Computed values

Compound & Symmetry & System & Theory & Cell volume per atom [Å3/atom] \\
\hline
LaAl$_2$LuO$_6$ & P3m1, no. 156 & - & DFT (r2SCAN) & 13 \\
Y$_2$AuIn & P4/mmm, no. 123 & - & BEEF-vdW & 25 \\
Sn$_2$Bi$_2$TeS$_4$ & Cm, no. 8 & - & DFT-PBEsol & 28 \\
Pb2MgSnSe4 & P2/m & +0.75% uniaxial strain along [010] & r2SCAN+rVV10+SOC & 26 \\